DFT results

Fm-3m Au(111) on P63mc AlN(10-10) by r2SCAN+rVV10 with HSE06 band edges (remark: this method failed a lab check: a barrier's change between two metals on one substrate) -> n-type Schottky barrier height 3.18 eV, p-type Schottky barrier height 2.46 eV
Co(10-10) [P6₃/mmc]/LiCl(100) [Fm-3m] interface by r2SCAN+rVV10 with HSE06 band edges (remark: this method failed a lab check: a barrier's change between two metals on one substrate) -> n-type Schottky barrier height 3.69 eV, p-type Schottky barrier height 4.21 eV
NbC(100) [Fm-3m]/AlSb(110) [F-43m] interface, fit 2 by r2SCAN+rVV10 with HSE06 band edges (remark: this method failed a lab check: a barrier's change between two metals on one substrate) -> n-type Schottky barrier height 1.13 eV, p-type Schottky barrier height 0.420 eV
Pt(001) on MgAl2O4(001) (spinel structure) by r2SCAN+rVV10 with HSE06 band edges -> n-type Schottky barrier height 3.53 eV